Calculated properties

PET-OMAD-S (machine-learned potential) gives the (10-10) surface plane of Pb₆S₅Se [P-3m1] (film 3.7 angstroms in thickness) a γ_surf of 0.47 J m-2.
PET-OMat-S (machine-learned potential) predicts that the (0 1 0) surface plane of HfPtSi [Pnma] (film 7.7 angstroms in thickness) has a γ_surf of 2.13 J m-2.
DFT (LDA) gives the (010) surface of TiCoSi [Pnma] (7.3 Å film) (remark: doubtful: it includes the strain energy of another functional's geometry) a γ_surf of 3.06 J m-2.
PET-MAD-S 1.6 (machine-learned potential) gives the (0 1 0) surface plane of BiSbSeTe₂ [Cm] (film 6.4 angstroms in thickness) a γ_surf of 0.39 J m-2.
DFT (LDA) gives the (11-20) surface plane of hexagonal tungsten silicide (film 10.0 angstroms in thickness) (remark: doubtful: it includes the strain energy of another functional's geometry) a γ_surf of 2.39 J m-2.
revPBE predicts that the (0 0 1) surface plane of copper (Cu) (film 10.7 angstroms in thickness) (remark: doubtful: it includes the strain energy of another functional's geometry) has a γ_surf of 1.22 J m-2. In the lab, Cu (Fm-3m) shows a mean surface energy of 1.75 J/m² (in ultra high vacuum or helium).
DFT (PBE) gives the (001) surface of CuSe2 [Pa-3] (6.0 Å film) (remark: doubtful: it includes the strain energy of another functional's geometry) a γ_surf of 0.10 J m-2.
DFT (PBE) gives the (11-20) surface plane of CdHgS₂ [P3m1] (film 6.3 angstroms in thickness) a γ_surf of 0.25 J m-2.
AM05 gives the (110) surface of ZrNF [F-43m] (7.3 Å film) a γ_surf of 0.77 J m-2.
MACE-MPA-0 (machine-learned potential) predicts that the (010) surface of Ta6CN5 [Amm2] (13.7 Å film) has a γ_surf of 2.32 J m-2.
DFT (r2SCAN) predicts that the (1 1 1) surface plane of elemental iron (Fe) [Fm-3m] (film 11.8 angstroms in thickness) (remark: doubtful: it includes the strain energy of another functional's geometry) has a γ_surf of 3.00 J m-2. In experiments on Fe (Im-3m), the mean surface energy is 2.1 J/m² (generally measured just below the melting point).
PET-OMat-S (machine-learned potential) gives the (11-20) surface plane of As₃BIn₂ [P3m1] (film 6.1 angstroms in thickness) a γ_surf of 0.11 J m-2.
DFT (PBEsol) gives the (110) surface of B2 AuMg [Pm-3m] (13.8 Å film) a γ_surf of 0.97 J m-2.
DFT (PBEsol) predicts that the (1 0 1) surface plane of BeTa₂ [I4/mcm] (film 3.8 angstroms in thickness) has a γ_surf of 3.01 J m-2.
DFT (PBE) predicts that the (1 0 0) surface plane of matlockite-type BaClF (film 6.5 angstroms in thickness) (remark: doubtful: it includes the strain energy of another functional's geometry) has a γ_surf of 0.47 J m-2.
EAM (force field) gives the (1 0 0) surface plane of eta2-AlCu [C2/m] (film 8.8 angstroms in thickness) a γ_surf of 1.20 J m-2.
optB86b-vdW predicts that the (0001) surface plane of aluminium sulphide (Al₂S₃) [R-3c] (film 5.4 angstroms in thickness) (remark: doubtful: it includes the strain energy of another functional's geometry) has a γ_surf of 0.65 J m-2.
DFT (PBEsol) gives the (0 1 0) surface plane of B₂CoNi [Amm2] (film 5.8 angstroms in thickness) a γ_surf of 3.17 J m-2.
PET-OMat-S+D3(BJ) (machine-learned potential) gives the (0 1 0) surface plane of GaInN₂ [Pmc2₁] (film 11.7 angstroms in thickness) a γ_surf of 1.73 J m-2.
PET-OMat-S+D3(BJ) (machine-learned potential) predicts that the (110) surface of chalcopyrite CuInSe2 [I-42d] (6.2 Å film) has a γ_surf of 0.54 J m-2.
SevenNet-0 (machine-learned potential) predicts that the (0 0 1) surface plane of MoSi₆W₂ [C222] (film 6.6 angstroms in thickness) has a γ_surf of 1.27 J m-2.
DFT (r2SCAN) predicts that the (11-20) surface plane of C₂N₂Nb₃Ti [P-6m2] (film 7.6 angstroms in thickness) has a γ_surf of 3.06 J m-2.
DFT (PBEsol) gives the (1 0 0) surface plane of Ru₂Si [Pnma] (film 7.9 angstroms in thickness) a γ_surf of 2.82 J m-2.
WC gives the (1 1 0) surface plane of titanium(III) nitride (TiN) (film 6.0 angstroms in thickness) (remark: doubtful: it includes the strain energy of another functional's geometry) a γ_surf of 3.01 J m-2.